DFT results

Task: estimate the DFT (PBEsol) result for the band of the Si-O stretch of OH bonded to Ru and Si (mixed with the bend of CH bonded to two C and Ru; one mode per cell) at the reacting site before the step O-Ru(C5H5)* + H2O + H2O → O-Ru(OH)* + CpH + H2O (earlier: RuCp2 binds at O-H and loses Cp as CpH) on low-cristobalite SiO₂(101) (single-silanol coverage: 4.9 nm⁻²) (A_cell = 1.6 nm²).
Answer: average length of the stretching bonds 1.671 angstrom